a-SiO2 at a surface coverage of 4.1 OH/nm², reaction O-H* + O-SnMe3* → (O)2SnMe2* + CH4 (later ligand exchange; following O-H* + SnMe4 → O-SnMe3* + CH4; the grafted Sn is bonded to one O of the surface), 1.45 nm² surface cell
functional: HSE06-D3(BJ)//r2SCAN+rVV10 with a ωB97M-V cluster correction
remark: not checked against measurements; may be largely strain; one patch of a glass that a learned potential made
reaction energy (to the separated products): -0.23 eV
reaction energy (to the adsorbed products, before desorption): -0.46 eV
desorption energy of the gaseous product: 0.24 eV